Computed values

crystal  system  theory  remark  nuclear quadrupole coupling constant C_Q of ²H [MHz]  EFG tensor asymmetry
amorphous InGaZnO4 of low density (5.53 g/cm³)  H atom (of a hydroxyl; nearest O at 0.974 and 2.29 Å; its O has Ga at 1.92 Å (which has 4 O), Zn at 1.96 Å (4 O), Zn at 2.39 Å (5 O)) at interstitial H (charge +1; as a hydroxyl; nearest metals Zn at 2.3 Å, Ga at 2.4 Å, Zn at 2.8 Å, Zn at 2.9 Å and Zn at 3.1 Å)  LAK on r²SCAN geometries  such values missed their lab check, which had only other elements; a learned potential made the glass  0.273  0.07